## amorphous SiO2 surface with 4.1 OH groups per nm², band of the rock of CH3 bonded to C (mixed with the rock of CH3 bonded to N; rock of CH2 bonded to C and N; the higher in wavenumber of 2 such; one mode per cell) at the reacting site after the step O-H* + (O)2Hf(NEtMe)2* → (O)3Hf(NEtMe)* + HNEtMe (earlier: Hf(NEtMe)4 binds at O-H and loses NEtMe as HNEtMe, then the grafted group loses NEtMe as HNEtMe to another O-H), in-plane cell area of 1.5 nm²
rev-vdW-DF2 results
remark: such values missed their lab check in r2SCAN+rVV10; one small patch, and a learned potential made the glass; the product may have lower forms
harmonic wavenumber: 1200 cm-1